Boltzmann equation in r2SCAN+rVV10, with Mg's mass set to 112.4 gives chalcopyrite MgSiAs₂ (temperature: 300, mass of: Mg, mass: 112.4) an average lattice thermal conductivity at 300 K (BTE, r2SCAN) with the atomic mass of one element changed of 10.06 W/m·K, a lattice thermal conductivity along the most conductive direction at 300 K (BTE, r2SCAN, atomic mass of one element changed) of 10.42 W/m·K, a smallest principal component of the lattice thermal conductivity tensor at 300 K from the Boltzmann transport equation with r²SCAN and a modified mass for one element of 9.34 W/m·K, a κ_L,max/κ_L,min at 300 K (r²SCAN, BTE, mass of one element modified) of 1.12, a r2SCAN BTE isotope-pure κ_ph at T = 300 K, averaged over directions, with one element assigned a different mass of 10.52 W/m·K and a mean relative phonon linewidth at 300 K (BTE, r2SCAN, one element's mass changed) of 0.72 %.
G0W0@r2SCAN predicts that monoclinic Ca3 O8 V2 (C2/m, no. 12) has a calculated min. direct gap (G0W0, incl. SOC) of 6.15 eV and a lowest direct bandgap relative to the fundamental bandgap (one-shot GW with spin-orbit interaction) of 0.13 eV.
HSE06 gives orthorhombic Cd1 S3 Zn2 (Imm2, no. 44) a calculated band-gap energy of 2.7 eV.
r²SCAN predicts that rhombohedral Ba2 O32 Ta15 (R-3, no. 148) has a ΔE_f of -3.0 eV/atom.